* PdTaZn2 [P4/mmm, no. 123]: r2SCAN meta-GGA real permittivity ε′ at 633 nm -5.6, imaginary permittivity ε″ at 633 nm 13
* MoNb3Ta4 [P4/mmm, no. 123]: r2SCAN meta-GGA real permittivity ε′ at 633 nm -3.1, imaginary permittivity ε″ at 633 nm 14